Calculated properties

1. TaNbCN (P4/mmm), +2.4% biaxial strain in the (100) plane, other dimensions held: r2SCAN mean NN distance 2.242 Å, distance from nitrogen to the closest atom in its first coordination shell 2.242 Å, maximum distance from N to its first-shell neighbors 2.282 Å
2. monoclinic InGa₂AlSb₄ (Cm): PET-OMat-S (machine-learned potential) Voigt–Reuss–Hill shear modulus 23.92 GPa, polycrystalline Young's modulus (Hill) 60.29 GPa, νH 0.260, Vickers hardness HV from an empirical formula 3.611 GPa, speed of sound (longitudinal, polycrystalline) 3.829 km s⁻¹, aggregate shear-wave velocity VS 2.180 km s⁻¹